We ran VASP (PBE) on (2/3 CN + 1/3 As)/3C-SiC(111) (C face, ε = −1.7%) and found that its energy of grafting is 0.518 eV per site, its ionization potential (IP) is 9.51 eV and its electron affinity is 8.28 eV. We ran VASP (PBE) on (2/3 CN + 1/3 As)/3C-SiC(111) (Si face, ε = −2%) and found that its energy of grafting is 0.585 eV per site, its ionization potential (IP) is 9.43 eV and its electron affinity is 8.22 eV. When (111)-oriented diamond with 66.7% F and 33.3% H surface termination is calculated with VASP (PBE), the energy of grafting is 0.718 eV per site. When (2/3 ML H + 1/3 ML I)/Si(111) under an applied strain of +0.7% is calculated with DFT-PBEsol, the energy of grafting is -0.264 eV per site. We ran DFT-PBEsol on I/CH₃-functionalized Si(111) (I:CH₃ = 2:1, ε = −2%) and found that its energy of grafting is -0.272 eV per site. We ran our DFT code (LDA) on +2.5%-strained 3C-SiC(111) with 66.7% F and 33.3% Br coverage on its Si face and found that its energy of grafting is -1.03 eV per site and its electron affinity is 6.06 eV.